Q: What does r2SCAN meta-GGA give for Li2BaO2 (Pnma)?
A: The net moment is 0.00 μB per atom.

Task: estimate the r2SCAN meta-GGA result for V3C (I-4, no. 82).
Answer: energy of formation -0.33 eV per atom